First-principles data

## Nb2Si [I4/mcm], (101) surface, 3.9 Å film
r2SCAN+SOC results
remark: doubtful: it includes the strain energy of another functional's geometry
surface energy: 2.34 J/m^2

## α-Zn3P2, Se-on-Zn substitution (site 3 of 3), 1/24 substitution
HSE06 results
calculated maximum gap around the Fermi energy: 1.199 eV
calculated electronic gap between occupied and empty levels: 1.199 eV
measured: undoped Zn3P2 (P42/nmc): band gap = 1.5 eV (300 K, direct)

## CsRb2Au3As2 [R-3m], neutral Cs vacancy, 32-atom cell
TASK results
calculated maximum gap around the Fermi energy: 2.252 eV
calculated electronic gap between occupied and empty levels: 0.000 eV

## rhombohedral As2SSe2 [R-3m, #166], two-dimensional crystal, 2L
PBEsol+D3(BJ) results
ionization potential (IP): 5.10 eV

## Sc5Pd4Si6 [Immm], Ag substituting for Pd, 12.5% Ag
r2SCAN results
unit-cell parameter a: 3.988 angstrom
lattice parameter b: 9.513 angstrom
unit-cell parameter c: 13.21 angstrom
mean distance between the dopant and its 11 nearest neighbours: 2.850 angstrom
volume change per atom: 0.605 %

## tetragonal CaB2C2 [I4/mcm, #140], (1 0 0) face, 5.3 Å thick
GAM results
ionization potential (IP): 4.58 eV

## TiMo2Al2, (100)-oriented film, ~10 Å thick, indexed on the ordered crystal's axes
r2SCAN results
work function φ: 4.27 eV

## orthorhombic InAlO3 [Pnma, #62], (1 0 0) face, 5.2 Å thick
r2SCAN results
electron affinity χ: 4.54 eV

## cubic BeCd3Te4 [P-43m, #215]
TASK results
calculated maximum gap around the Fermi energy: 2.460 eV
calculated electronic gap between occupied and empty levels: 2.460 eV

## monoclinic ordered TaTi3Si2.5Ge1.5 [Pm, #6], Zr-on-Ta substitution (next to 3 Ge, 5 Si, 2 Ta and 2 Ti), 1/4 substitution
r2SCAN results
density of states N(E) averaged over approximately E_F ± 0.4 eV: 0.528 states/eV per atom

## tetragonal YNiCuSi2 [I-4m2, #119], (1 0 0) face, 11.8 Å thick
r2SCAN-L results
density of states N(E) averaged over approximately E_F ± 0.2 eV: 0.527 states/eV per atom

## hexagonal AlB2 [P6/mmm, #191], (11-20) face, 6.0 Å thick
r2SCAN results
work function φ: 4.93 eV